Calculated properties

crystal & symmetry & functional & result \\
\hline
Sr2LuPaO6 & P21/c & r2SCAN & field gradient Vzz (Sr) -5.36 ×10²¹ V/m²; field gradient's asymmetry (Sr) 0.20; quadrupole coupling size (Sr) 39.5 MHz; highest NQR line (Sr) 6.57 MHz; field gradient Vzz (Lu) 4.33 ×10²¹ V/m²; field gradient's asymmetry (Lu) 0.27 \\
monoclinic La$_2$In$_3$SnTe$_6$ & C2/m, #12 & r2SCAN+rVV10 & field gradient Vzz (La) 1.33 ×10²¹ V/m²; field gradient's asymmetry (La) 0.05; quadrupole coupling size (La) 6.62 MHz; highest NQR line (La) 1.42 MHz; field gradient Vzz (Sn) -2.03 ×10²¹ V/m²; field gradient's asymmetry (Sn) 0.93 \\
Na3Tl3GeI8 & R-3m & r2SCAN+rVV10 & field gradient Vzz (Ge) -0.016 ×10²¹ V/m²; field gradient's asymmetry (Ge) 0.00; quadrupole coupling size (Ge) 0.077 MHz; highest NQR line (Ge) 0.013 MHz \\
monoclinic MgCd$_2$UO$_6$ & P2$_1$/c, #14 & r2SCAN & field gradient Vzz (Mg) 0.42 ×10²¹ V/m²; field gradient's asymmetry (Mg) 0.48; quadrupole coupling size (Mg) 2.04 MHz; highest NQR line (Mg) 0.588 MHz; field gradient Vzz (Cd) -7.45 ×10²¹ V/m²; field gradient's asymmetry (Cd) 0.26 \\
LaIn2S4 & Cmcm & r2SCAN & field gradient Vzz (La) -10.6 ×10²¹ V/m²; field gradient's asymmetry (La) 1; quadrupole coupling size (La) 52.6 MHz; highest NQR line (La) 10.1 MHz; field gradient Vzz (In) -8.63 ×10²¹ V/m²; field gradient's asymmetry (In) 0.15 \\
tetragonal Hf$_2$Ru$_5$GaSi$_2$ & P4/mbm, #127 & r2SCAN & field gradient Vzz (Hf) 11.4 ×10²¹ V/m²; field gradient's asymmetry (Hf) 0.98; quadrupole coupling size (Hf) 932 MHz; highest NQR line (Hf) 179 MHz; field gradient Vzz (Ga) 3.56 ×10²¹ V/m²; field gradient's asymmetry (Ga) 0.00 \\
monoclinic La$_8$IrAg$_2$ & C2/m, #12 & r2SCAN & field gradient Vzz (Ag) 8.86 ×10²¹ V/m²; field gradient's asymmetry (Ag) 0.47 \\
Y6RhSe5 & C2/m & r2SCAN & field gradient Vzz (Rh) 3.84 ×10²¹ V/m²; field gradient's asymmetry (Rh) 0.65 \\
orthorhombic EuNiIn$_2$ & Cmcm, #63 & r2SCAN & field gradient Vzz (Eu) 8.44 ×10²¹ V/m²; field gradient's asymmetry (Eu) 0.58; quadrupole coupling size (Eu) 184 MHz; highest NQR line (Eu) 52.3 MHz; field gradient Vzz (Ni) -2.44 ×10²¹ V/m²; field gradient's asymmetry (Ni) 0.60 \\
trigonal BaMg$_2$Bi$_2$ & P$\bar{3}$m1, #164 & r2SCAN+rVV10 & field gradient Vzz (Ba) -1.88 ×10²¹ V/m²; field gradient's asymmetry (Ba) 0.00; quadrupole coupling size (Ba) 10.7 MHz; highest NQR line (Ba) 5.37 MHz; field gradient Vzz (Mg) -0.119 ×10²¹ V/m²; field gradient's asymmetry (Mg) 0.00 \\
triclinic ZnSb$_2$H$_4$F$_{16}$ & P$\bar{1}$, #2 & r2SCAN+rVV10 & field gradient Vzz (Zn) -2.58 ×10²¹ V/m²; field gradient's asymmetry (Zn) 0.24; quadrupole coupling size (Zn) 7.60 MHz; highest NQR line (Zn) 2.25 MHz; field gradient Vzz (Sb) -11.4 ×10²¹ V/m²; field gradient's asymmetry (Sb) 0.56 \\
tetragonal Pd$_5$Au$_2$Sn & I4/mmm, #139 & r2SCAN & field gradient Vzz (Sn) -3.95 ×10²¹ V/m²; field gradient's asymmetry (Sn) 0.00 \\